r2SCAN gives PtNiY (No. 74) a V/N of 16.9 Å³/atom.
r2SCAN gives Ga$_{3}$La$_{5}$Ba (No. 26) a V/N of 32.7 Å³/atom.
r2SCAN+rVV10 gives Mg2WSe5 (P1) a V/N of 22.8 Å³/atom.
r2SCAN gives AlIn$_{2}$N$_{2}$ (No. 4) (ISPIN = 1) a V/N of 16.2 Å³/atom.